First-principles data

1. Ni_N defect in a freestanding h-BN monolayer: HSE06 (remark: such values missed their lab check) donor level (1+/0) above Ev 2.19 eV, position of the +1/0 defect transition level relative to E_vac -4.38 eV, acceptor level (0/1-) above Ev 4.93 eV, position of the 0/-1 defect transition level relative to E_vac -1.63 eV
2. H2S on a clean Ge(111) slab with a (2×2) adatom–rest-atom structure, coverage 0.60 × 10¹⁴ cm⁻², molecular state: ωB97M-V//r2SCAN+rVV10 (remark: the same calculation in r2SCAN+rVV10 missed its lab check; at best metastable, as a reacted form is lower in r2SCAN+rVV10) Ead (negative values indicate attraction to the surface) -0.36 eV
3. wurtzite GaN with B on 12.5% of the cation sites, stress-free, one quasi-random Ga42B6N48 cell, lowest unconstrained path found for polarization reversal in 48 formula units: LDA (remark: not checked against measurements) ferroelectric switching barrier 112.8 meV per formula unit
4. Si-terminated fluorite CoSi2(111) with one adsorbed Al atom per cell, cut with its top layer 0.77 Å above the next (Co) layer, 147 Å² surface cell: r²SCAN d_Co-Al (mean, added atom–substrate bonds) 2.57 Å, d_Si-Al (mean, added atom–substrate bonds) 2.48 Å
5. O-deficient site (V_O) with 2 H added, close to the a-SiO2/a-InGaZnO4 interface, d_int = 0.8 Å (in a-InGaZnO4, from interface #1): HSE06 (remark: one site in one model; shallow levels aren't counted; the passivant doesn't stay bonded at the defect; includes a wider rearrangement of the stack; its depth differs with its charge) Fermi-level-independent charge state in the band gap of amorphous InGaZnO4 4 e
6. Mg3Ni2Ga (Fd-3m), r2SCAN-relaxed structure: r²SCAN ballistic conductance per unit area across the (001) plane 0.485 ×10¹⁵ S/m², ballistic conductance per unit area across the (110) plane 0.508 ×10¹⁵ S/m², ballistic conductance per unit area across the (111) plane 0.483 ×10¹⁵ S/m²
7. the gas-phase dissociative electron attachment e⁻ + B(OH)2 → B(OH) + OH⁻: ωB97M-V//ωB97X-D3(BJ) (remark: not checked against measurements) thermodynamic threshold energy at 0 K 2.36 eV
8. amorphous In-Ga-O with In:Ga = 3:1, O atom (bonded to 3 In and 1 Ga; 2.73 Å from the defect) at an O vacancy (charge +2; the missing O was bonded to 2 In and 2 Ga; nearest metals In at 2.2 Å, Ga at 2.4 Å, In at 2.5 Å, Ga at 2.6 Å and Ga at 3.4 Å): HSE06 on r2SCAN geometries (remark: such values missed their lab check; a learned potential made the glass; includes a lasting rearrangement of the glass) ¹⁷O quadrupole coupling constant (C_Q) 2.38 MHz